Crystal, Space group, System, Theory, Remark, Result
HfCa₂O₄, Pbca, "wavelength: 193, thickness: 2000, diameter: 50, bias: 3, gap: HSE06, bands: semilocal, electron mobility: 50", a device simulation on DFT inputs, with an input set by hand, electron mobility (μe) in the PD 50.0 cm²/Vs
HgIn2S4, Fd-3m, -, AMSET (on r2SCAN's bands), -, electron mobility (μe) in the PD 392.9 cm²/Vs; hole drift mobility in the photodiode 9.3 cm²/Vs
Sn₃SrS₄, Pm, -, AMSET (on HSE06's bands), -, electron mobility (μe) in the PD 114.1 cm²/Vs; hole drift mobility in the photodiode 75.8 cm²/Vs
BaGe4O9, P321, -, AMSET (on r2SCAN's bands), -, electron mobility (μe) in the PD 33.4 cm²/Vs; hole drift mobility in the photodiode 1.0 cm²/Vs